1. amorphous SiO2 with 4.1 OH per nm², tricarbonyl(trimethylenemethane)ruthenium adsorbed on a full inhibitor layer of 2,2,6,6-tetramethyl-3,5-heptanedione (enol) (bound by Hthd + OH* → C11H19O2* + H2O; 1.4 per nm²), less one molecule per cell,, 1.45 nm² cell, gas at 10 Pa: transition-state theory on HSE06-D3(BJ)//r2SCAN+rVV10 (remark: not checked against measurements; one patch of a glass that a learned potential made; the slab has a lower form; with estimated vibrations) log10 of the fractional coverage of physisorbed or chemisorbed intact molecules in equilibrium with the gas at 250 °C, not counting reactions -6.3
2. clean (110) surface of tungsten, HfI4 adsorbed on a full inhibitor layer of butanal (bound by butanal → C4H7O* + ½ H2; 4.0 per nm²), less one molecule per cell,, 1.48 nm² cell, gas at 10 Pa: transition-state theory on rev-vdW-DF2//r2SCAN+rVV10 (remark: not checked against measurements; with estimated vibrations) log10 of the fractional coverage of physisorbed or chemisorbed intact molecules in equilibrium with the gas at 250 °C, not counting reactions -0.4
3. amorphous Si3N4 film surface with NH2 and NH site densities of 4.3 and 4.3 nm⁻², respectively, tricarbonyl(trimethylenemethane)ruthenium adsorbed on a full inhibitor layer of HCOOH (bound by HCOOH + NH2* → CHO2* + NH3; 4.3 per nm²), 1.16 nm² cell, gas at 10 Pa: transition-state theory on rev-vdW-DF2//r2SCAN+rVV10 (remark: not checked against measurements; one patch of a glass that a learned potential made; the slab has a lower form; with estimated vibrations) log10 of the fractional coverage of physisorbed or chemisorbed intact molecules in equilibrium with the gas at 250 °C, not counting reactions -9.3
4. amorphous HfO2 with 6.7 OH per nm², Mo(CO)6 adsorbed, 1.19 nm² cell, gas at 10 Pa: transition-state theory on HSE06-D3(BJ)//r2SCAN+rVV10 (remark: not checked against measurements; one patch of a glass that a learned potential made) log10 of the fractional coverage of physisorbed or chemisorbed intact molecules in equilibrium with the gas at 250 °C, not counting reactions -4.4
5. amorphous InGaZnO4 surface with an OH density of 6.9 nm⁻², bis(ethylcyclopentadienyl)ruthenium adsorbed on a full inhibitor layer of (dimethylamino)trimethylsilane (bound by SiMe3(NMe2) + H* → SiC3H9* + C2H7N; 3.4 per nm²), less one molecule per cell,, 1.16 nm² cell, gas at 10 Pa: transition-state theory on HSE06-D3(BJ)//r2SCAN+rVV10 (remark: not checked against measurements; one patch of a glass that a learned potential made; the slab has a lower form; with estimated vibrations) log10 of the fractional coverage of physisorbed or chemisorbed intact molecules in equilibrium with the gas at 250 °C, not counting reactions -7.5
6. amorphous Al2O3 surface with an OH density of 7.2 nm⁻², H2O adsorbed on a full inhibitor layer of bis(dimethylamino)dimethylsilane (bound by SiMe2(NMe2)2 + H* → SiC4H12N* + C2H7N; 1.8 per nm²), 1.11 nm² cell, gas at 10 Pa: transition-state theory on rev-vdW-DF2//r2SCAN+rVV10 (remark: r2SCAN+rVV10 missed its lab check on layers' densities and losses; one patch of a glass that a learned potential made; the slab has a lower form) log10 of the fractional coverage of physisorbed or chemisorbed intact molecules in equilibrium with the gas at 250 °C, not counting reactions -6.5
7. clean (110) surface of molybdenum, MoO2Cl2 adsorbed on a full inhibitor layer of benzenethiol (bound by PhSH → C6H5* + S* + ½ H2; 2.0 per nm²), less one molecule per cell,, 1.54 nm² cell, gas at 10 Pa: transition-state theory on r2SCAN+rVV10 (remark: not checked against measurements; with estimated vibrations) log10 of the fractional coverage of physisorbed or chemisorbed intact molecules in equilibrium with the gas at 400 °C, not counting reactions 0.0
8. clean (111) surface of copper, pentakis(dimethylamido)tantalum adsorbed on a full inhibitor layer of butanethiol (bound by BuSH → C4H9S* + ½ H2; 6.1 per nm²), less one molecule per cell,, 1.48 nm² cell, gas at 10 Pa: transition-state theory on r2SCAN+rVV10 (remark: not checked against measurements; with estimated vibrations) log10 of the fractional coverage of physisorbed or chemisorbed intact molecules in equilibrium with the gas at 250 °C, not counting reactions -10.8
9. bare TiN(100), MoOF4 adsorbed on a full inhibitor layer of bis(dimethylamino)dimethylsilane (bound by SiMe2(NMe2)2 → SiC4H12N* + C2H6N*; 1.1 per nm²), less one molecule per cell,, 1.78 nm² cell, gas at 10 Pa: transition-state theory on optB88-vdW//r2SCAN+rVV10 (remark: not checked against measurements; its electronic state is in doubt; with estimated vibrations) log10 of the fractional coverage of physisorbed or chemisorbed intact molecules in equilibrium with the gas at 400 °C, not counting reactions 0.0
10. bare Ru(0001), tetrakis(dimethylamido)hafnium adsorbed on a full inhibitor layer of acetic acid (bound by AcOH → C2H3O2* + ½ H2; 7.6 per nm²), less one molecule per cell,, 1.57 nm² cell, gas at 10 Pa: transition-state theory on rev-vdW-DF2//r2SCAN+rVV10 (remark: not checked against measurements; with estimated vibrations) log10 of the fractional coverage of physisorbed or chemisorbed intact molecules in equilibrium with the gas at 250 °C, not counting reactions -11.2
11. hydroxylated monoclinic ZrO2(-111) with 4.5 bridging OH nm⁻², tricarbonyl(trimethylenemethane)ruthenium adsorbed on a full inhibitor layer of trimethoxy(propyl)silane (bound by Si(nPr)(OMe)3 + H* → SiC5H13O2* + CH4O; 2.3 per nm²), less one molecule per cell,, 1.33 nm² cell, gas at 10 Pa: transition-state theory on r2SCAN+rVV10 (remark: not checked against measurements; with estimated vibrations) log10 of the fractional coverage of physisorbed or chemisorbed intact molecules in equilibrium with the gas at 250 °C, not counting reactions -2.4
12. amorphous WO3 with 4.1 OH per nm² (a model of tungsten's native oxide), MoOF4 adsorbed, 1.46 nm² cell, gas at 10 Pa: transition-state theory on HSE06-D3(BJ)//r2SCAN+rVV10 (remark: not checked against measurements; one patch of a glass that a learned potential made) log10 of the fractional coverage of physisorbed or chemisorbed intact molecules in equilibrium with the gas at 250 °C, not counting reactions -4.4